| Formula | Space group | Theory | Total magnetic moment per atom [Bohr magnetons per atom] |
|---|---|---|---|
| NbIr | Pmma, No. 51 | DFT (r2SCAN) | 0.00 |